DFT results

At the harmonic transition-state theory on rev-vdW-DF2 level, the elementary step CH$_2$CCHC(CH$_2$)O* + * → CH$_2$C(O)CHCCH* + H* on NiAl(100) with Al termination (remark: this method missed its lab check on barriers) shows a 200 °C forward rate constant, log10(k/s⁻¹) of 7.4, a 300 °C forward rate constant, log10(k/s⁻¹) of 8.4, a 400 °C forward rate constant, log10(k/s⁻¹) of 9.1 and a base-10 logarithm of the per-site reverse rate constant in s⁻¹ at 300 °C and unit coverages of 4.5.

At the harmonic transition-state theory on RPBE//rev-vdW-DF2 level, the reaction Ti(CH3CH(CH2)O)(CH3CH(CH3)O)3* → Ti(CH3CH(CH3)O)3* + CH3CH(CH2)O* on Si/Ti-terminated C54-TiSi2(131) (axes a < b < c) (remark: the saddle has no imaginary mode on a rigid slab) shows a 200 °C forward rate constant, log10(k/s⁻¹) of 9.9, a 300 °C forward rate constant, log10(k/s⁻¹) of 10.4, a 400 °C forward rate constant, log10(k/s⁻¹) of 10.7 and a base-10 logarithm of the per-site reverse rate constant in s⁻¹ at 300 °C and unit coverages of -7.4.

At the harmonic transition-state theory on RPBE//rev-vdW-DF2 level, the reaction SiH2I2* → SiHI2* + H* on Si-terminated PtSi(011) (axes b < a < c) precovered with 3.8 CH2CHCH2 per nm² (slab cell with a surface area of 1.58 nm²) (remark: the barrier may be too high, as the path starts above the reactants' lowest state; the layer rearranges into a higher form than its reference, and a lower one may exist; the reactant is unbound in this method, so this means little) shows a 200 °C forward rate constant, log10(k/s⁻¹) of 0.6, a 300 °C forward rate constant, log10(k/s⁻¹) of 2.7 and a 400 °C forward rate constant, log10(k/s⁻¹) of 4.2.

At the harmonic transition-state theory on r2SCAN+rVV10//rev-vdW-DF2 level, bromine transfer from adsorbed SiBr$_3$CH$_3$ to the Si-terminated HfSi(210) surface (b < c < a setting) to form adsorbed SiBr$_2$CH$_3$ (remark: the same calculation in rev-vdW-DF2 missed its lab check on barriers; the saddle is mainly another motion than the bond's breaking) shows a 200 °C forward rate constant, log10(k/s⁻¹) of 10.1, a 300 °C forward rate constant, log10(k/s⁻¹) of 10.5, a 400 °C forward rate constant, log10(k/s⁻¹) of 10.8, a base-10 logarithm of the per-site reverse rate constant in s⁻¹ at 300 °C and unit coverages of -7.9 and a base-10 logarithm of the reactive sticking coefficient at 300 °C of 0.0.

At the harmonic transition-state theory on r2SCAN+rVV10//rev-vdW-DF2 level, the reaction Mo(acac)3* → Mo(acac)2* + acac* on Mo(110) precovered with 24.0 B per nm² (1.75 nm² cell, acac: acetylacetonate) (remark: the same calculation in rev-vdW-DF2 missed its lab check on clean surfaces' barriers; the search may have missed a lower arrangement of the layer; DFT didn't follow the whole path; may be too fast, as any rise to the separated fragments isn't counted) shows a 200 °C forward rate constant, log10(k/s⁻¹) of 12.0, a 300 °C forward rate constant, log10(k/s⁻¹) of 12.6, a 400 °C forward rate constant, log10(k/s⁻¹) of 13.1 and a base-10 logarithm of the reactive sticking coefficient at 300 °C of 0.0.

At the harmonic transition-state theory on rev-vdW-DF2 level, the surface reaction AlI$_2$* → AlI* + I* over θ-CuAl$_2$(101) (Al/Cu termination) (remark: this method missed its lab check on barriers) shows a 200 °C forward rate constant, log10(k/s⁻¹) of 9.9, a 300 °C forward rate constant, log10(k/s⁻¹) of 10.4, a 400 °C forward rate constant, log10(k/s⁻¹) of 10.7 and a base-10 logarithm of the per-site reverse rate constant in s⁻¹ at 300 °C and unit coverages of 8.3.

According to harmonic transition-state theory on rev-vdW-DF2, the reaction of adsorbed cyclo[C(CHO)CHCHCHCH] with adsorbed O to adsorbed cyclo[C(CO)CHCHCHCH] and OH on Rh(100) (remark: this method missed its lab check on barriers) has a log10 of the forward rate constant in s⁻¹ at 200 °C, per site at unit coverages of 4.1, a log10 of the forward rate constant in s⁻¹ at 300 °C, per site at unit coverages of 5.5, a log10 of the forward rate constant in s⁻¹ at 400 °C, per site at unit coverages of 6.6 and a base-10 logarithm of the per-site reverse rate constant in s⁻¹ at 300 °C and unit coverages of 5.6.

At the harmonic transition-state theory on optB88-vdW//rev-vdW-DF2 level, the reaction Al(iPr-amd)(CH3)* → Al(CH3)* + iPr-amd* on Al/Cu-terminated η2-CuAl(001) (axes b < c < a) (iPr-amd: N,N'-diisopropylacetamidinate) (remark: the same calculation in rev-vdW-DF2 missed its lab check on barriers; the barrier may be far too high, as the path may not begin at the reactant's lowest pose) shows a 200 °C forward rate constant, log10(k/s⁻¹) of -0.7, a 300 °C forward rate constant, log10(k/s⁻¹) of 2.0, a 400 °C forward rate constant, log10(k/s⁻¹) of 3.9 and a base-10 logarithm of the per-site reverse rate constant in s⁻¹ at 300 °C and unit coverages of 2.5.

At the harmonic transition-state theory on rev-vdW-DF2 level, the reaction Ru(hfac)2(CO)2* → Ru(CF3C(O)CC(CF3)O)(hfac)(CO)2* + H* on Ru(0001) precovered with 3.8 NH per nm² (1.59 nm² cell, hfac: hexafluoroacetylacetonate) (remark: this method missed its lab check on clean surfaces' barriers; may be too fast, as any rise to the separated fragments isn't counted) shows a 200 °C forward rate constant, log10(k/s⁻¹) of 4.0, a 300 °C forward rate constant, log10(k/s⁻¹) of 5.5 and a 400 °C forward rate constant, log10(k/s⁻¹) of 6.6.

According to harmonic transition-state theory on rev-vdW-DF2, the reaction chd* → cyclo[CH2CHCHCHCHCH]* + H* on Ir(111) precovered with 1.9 (EtCp) per nm² (1.61 nm² cell, chd: 1,3-cyclohexadiene) (remark: this method missed its lab check on clean surfaces' barriers; may be too fast, as any rise to the separated fragments isn't counted) has a 200 °C forward rate constant, log10(k/s⁻¹) of 8.8, a 300 °C forward rate constant, log10(k/s⁻¹) of 9.5 and a 400 °C forward rate constant, log10(k/s⁻¹) of 10.0.

According to harmonic transition-state theory on RPBE//rev-vdW-DF2, the reaction Co(Me-amd)2* + H* → Co(Me-amd)* + HMe-amd* on Si-terminated CoSi2(111) precovered with 8.1 H per nm² (1.49 nm² cell, HMe-amd: N,N'-dimethylacetamidine, Me-amd: N,N'-dimethylacetamidinate) (remark: it may split as it lands; the layer has a lower arrangement that the search missed; may be too fast, as any rise to the separated fragments isn't counted) has a log10 of the forward rate constant in s⁻¹ at 200 °C, per site at unit coverages of 0.1, a log10 of the forward rate constant in s⁻¹ at 300 °C, per site at unit coverages of 2.3 and a log10 of the forward rate constant in s⁻¹ at 400 °C, per site at unit coverages of 3.9.

According to harmonic transition-state theory on RPBE//rev-vdW-DF2, the reaction TaCp2N* → TaCp2* + N* on N-terminated ε-TaN(10-11) (remark: an adsorbate's ring lies on the surface, and has nearly left its metal; the saddle has no imaginary mode on a rigid slab; the barrier may be far too high, as the path may not begin at the reactant's lowest pose) has a 200 °C forward rate constant, log10(k/s⁻¹) of -7.9, a 300 °C forward rate constant, log10(k/s⁻¹) of -4.4 and a 400 °C forward rate constant, log10(k/s⁻¹) of -2.0.

According to harmonic transition-state theory on r2SCAN+rVV10//rev-vdW-DF2, the reaction Si2H6* → 2 SiH3* on Co/Si-terminated CoSi(100) precovered with 1.9 (Cp) per nm² (slab cell with a surface area of 1.56 nm²) (remark: the same calculation in rev-vdW-DF2 missed its lab check on clean surfaces' barriers; it may split as it lands; the slab's lower magnetic state isn't used) has a 200 °C forward rate constant, log10(k/s⁻¹) of 6.2, a 300 °C forward rate constant, log10(k/s⁻¹) of 7.3 and a 400 °C forward rate constant, log10(k/s⁻¹) of 8.1.

At the harmonic transition-state theory on RPBE//rev-vdW-DF2 level, the reaction Mo(OH)Cl4* → MoCl4* + OH* on Si-terminated Mo5Si3(110) shows a 200 °C forward rate constant, log10(k/s⁻¹) of 11.5, a 300 °C forward rate constant, log10(k/s⁻¹) of 11.9 and a 400 °C forward rate constant, log10(k/s⁻¹) of 12.1.

At the harmonic transition-state theory on rev-vdW-DF2 level, the elementary step MoBr$_4$(ads) + SiCl$_3$(ads) → MoBr$_3$(ads) + SiBrCl$_3$(ads) on Si-terminated hexagonal MoSi$_2$(10$\bar{1}$1) (remark: this method missed its lab check on barriers; the surface itself rearranges) shows a log10 of the forward rate constant in s⁻¹ at 200 °C, per site at unit coverages of -6.4, a log10 of the forward rate constant in s⁻¹ at 300 °C, per site at unit coverages of -3.1, a log10 of the forward rate constant in s⁻¹ at 400 °C, per site at unit coverages of -0.7 and a base-10 logarithm of the per-site reverse rate constant in s⁻¹ at 300 °C and unit coverages of 0.1.

At the harmonic transition-state theory on RPBE//rev-vdW-DF2 level, SiH$_2$Cl$_2$* dissociation to SiH$_2$Cl* + Cl* on the (10$\bar{1}$2) face of Si-terminated TaSi$_2$ carrying 7.9 CH$_3$ per nm² (slab cell with a surface area of 1.53 nm²) (remark: the surface itself rearranges; an adsorbed state may be short-lived; it may split as it lands; the layer has a lower arrangement that the search missed; the layer rearranges into a higher form than its reference, and a lower one may exist; the barrier may be far too high, as the top wasn't joined to the reactant; no saddle, as the path falls straight to the products; further bonds break past the saddle; the reactant is unbound in this method, so this means little) shows a 200 °C forward rate constant, log10(k/s⁻¹) of -22.7, a 300 °C forward rate constant, log10(k/s⁻¹) of -17.0 and a 400 °C forward rate constant, log10(k/s⁻¹) of -13.0.